{"compound": "Ba2Sc2O5", "space_group": "Ima2", "method": "DFT-r2SCAN", "formation energy from the elements [eV per atom]": -3.4}
{"compound": "monoclinic N3PTi", "space_group": "C2/c", "method": "DFT-r2SCAN", "formation energy from the elements [eV per atom]": -1.0}
{"compound": "tetragonal neodymium arsenate", "space_group": "I4_1/a", "method": "DFT-r2SCAN", "formation energy from the elements [eV per atom]": -2.6}
{"compound": "hexagonal Cs2I4O11", "space_group": "P6_3", "method": "DFT-HSE06", "formation energy from the elements [eV per atom]": -0.6}
{"compound": "hexagonal B8Nb3Ti", "space_group": "P6/mmm", "method": "DFT-r2SCAN", "formation energy from the elements [eV per atom]": -0.9}
{"compound": "monoclinic AlO8Te2V", "space_group": "P2_1/c", "method": "r²SCAN+U+rVV10", "formation energy from the elements [eV per atom]": -2.0}
{"compound": "Zr2Ta2C3", "space_group": "C2/m", "method": "DFT-r2SCAN", "formation energy from the elements [eV per atom]": -0.9}
{"compound": "monoclinic CoSb2", "space_group": "P21/c", "experiment": "formation enthalpy -54 kJ/mol (298 K)", "method": "r²SCAN+rVV10", "formation energy from the elements [eV per atom]": -0.1}